First-principles data

half-Heusler ZrIrAs (F-43m), (110) surface, 17.2 Å film | HSE06 | ionization potential 4.1 eV
Zr2WTi2C5 (R3m), Ta substituting for Zr (site 1 of 2), 1 in 8 | MACE-MPA-0 (machine-learned potential) | energy of substitution -0.2 eV
ZnHg<sub>2</sub>STe<sub>2</sub> (P3m1), (11-20) face, 8.7 Å slab | HSE06 | ionization potential 5.8 eV
Sc<sub>2</sub>Cd<sub>3</sub>MgLi<sub>2</sub>Te<sub>8</sub> (C2) | PBEsol | mean bond length at the Cd site for 4-fold coordination 2.820 angstrom | mean bond length at the Mg site for 4-fold coordination 2.793 angstrom
tetragonal silver indium disulfide, Si replacing In (Si<sub>In</sub>), 1 of 8 replaced | rev-vdW-DF2 (remark: doubtful: it includes the strain energy of another functional's geometry) | energy of substitution 0.7 eV
9R-BaRuO3 (R-3m), Zn substituting for Ru (site 2 of 2), 1 in 6 | LDA | electronic DOS in a window of about ±0.4 eV centered on the Fermi energy 0.608 states/eV per atom
HgP<sub>2</sub> (Pna2<sub>1</sub>), (100) face, 14.7 Å slab | r²SCAN | γ<sub>surf</sub> 0.4 J/m²
Cd<sub>2</sub>MgTe<sub>3</sub> (Cmc2<sub>1</sub>), (110) face, 4.5 Å slab | PBEsol | E<sub>vac</sub> − E<sub>CBM</sub> 3.2 eV
CuNi<sub>2</sub>Ti (Pmmn), (001) face, 8.7 Å slab | LDA | electronic DOS in a window of about ±0.2 eV centered on the Fermi energy 0.685 states/eV per atom
stannic sulfide (SnS<sub>2</sub>) (I-42d), (110) face, 10.1 Å slab | optB88-vdW (remark: doubtful: it includes the strain energy of another functional's geometry) | γ<sub>surf</sub> 0.7 J/m²
manganese(IV) oxide (MnO<sub>2</sub>), thin film exposing the (001) face, ~10 Å thick, outermost O replaced by Se | HSEsol | calculated VBM–CBM gap 0.0 eV
CaPdBi (F-43m), (110) surface, 11.8 Å film | MS-PBEl (remark: doubtful: it includes the strain energy of another functional's geometry) | γ<sub>surf</sub> 0.7 J/m²